The reaction Mg* + iPrOH(g) → Mg(OiPr)* + H* (on O) at a top Mg atom (originally bonded to 5 O) on clean MgO(100) slab (surface area of 1.41 nm² per cell) was studied in rev-vdW-DF2//r²SCAN+rVV10 (remark: not checked against measurements; a state may be metastable), where its ΔE_uptake of the ligand equals 0.40 eV.

Within transition-state theory on r²SCAN+rVV10, the reaction Si2H6(g) → SiH3* + SiH3* (dissociative adsorption) at the two atoms of one dimer (bare Si and bare Si) on Si(001) 2×1 surface, H-terminated away from the reaction site, with one C atom immediately beneath the site (A = 2.36 nm² per surface cell) (remark: this method missed its lab check on barriers; a lower path may exist) is found to have a log10 of the gas-surface reaction rate in s⁻¹ per free site at a reactant gas pressure of 1 Torr and 400 °C of 1.5, a log10 of the gas-surface reaction rate in s⁻¹ per free site at a reactant gas pressure of 1 Torr and 600 °C of 1.6, a log10 of the gas-surface reaction rate in s⁻¹ per free site at a reactant gas pressure of 1 Torr and 800 °C of 1.8, a log10 of the gas-surface reaction rate in s⁻¹ per free site at a reactant gas pressure of 1 Torr and 1000 °C of 2.0, a log10 of the surface reaction rate constant in s⁻¹, starting from the adsorbed state, at 400 °C of 9.1 and a log10 of the surface reaction rate constant in s⁻¹, starting from the adsorbed state, at 600 °C of 9.8.

TiO2:La,Sb (α-PbO2 type, 1 La_Ti + 1 Sb_Ti per 8 f.u.) (lowest-energy configuration found, zero stress, space group C2) was studied in r²SCAN+rVV10 (remark: not checked against measurements; the α-PbO2-type cell is partly reconstructed; the α-PbO2-type cell's phonons weren't tested), where its shortest cell length equals 4.628 Å, its intermediate unit-cell length equals 5.057 Å, its max(a, b, c) equals 5.609 Å, its cell volume divided by the number of formula units equals 32.75 Å^3 and its maximum displacement from an ideal lattice site equals 0.79 Å.

a superlattice of alternating (110) layers of perovskite SrTiO3 and BaZrO3 (alternating 2 and 2 cation layers, zero stress, space group P2, pseudocubic axes with a ≤ b) was studied in LDA (remark: not checked against measurements; the cell is polar, so this may be a frozen ferroelectric's response; omits the quantum motion that keeps real SrTiO3 non-polar), where its ionic polarisation (point-charge model, formal valences) equals 16.8 μC/cm².